Calculated properties

Crystal	Method	Remark	ΔG of adsorption at 200 °C and a pressure of 10 Pa, harmonic adsorbate model [eV]	ΔG of adsorption at 300 °C and a pressure of 10 Pa, harmonic adsorbate model [eV]	ΔG of adsorption at 400 °C and a pressure of 10 Pa, harmonic adsorbate model [eV]
SiClF₃ on tetragonal WSi₂(112) with Si termination	rev-vdW-DF2	this method missed its lab check on binding energies	0.88	1.11	1.33
SiH3CH3 adsorbed on Si-terminated NbSi2(10-12)	r²SCAN+rVV10//rev-vdW-DF2	the same calculation in rev-vdW-DF2 missed its lab check on binding energies	0.30	0.55	0.80
MoCl5 adsorbed on Si-terminated Mo5Si3(110)	optB88-vdW//rev-vdW-DF2	the same calculation in rev-vdW-DF2 missed its lab check on binding energies	-2.22	-1.91	-1.61
AlH2(MeCp) adsorbed on Al/Sc-terminated Al3Sc(111)	r²SCAN+rVV10//rev-vdW-DF2	the same calculation in rev-vdW-DF2 missed its lab check on binding energies; some starts fell apart, so it may be short-lived	-0.57	-0.29	-0.01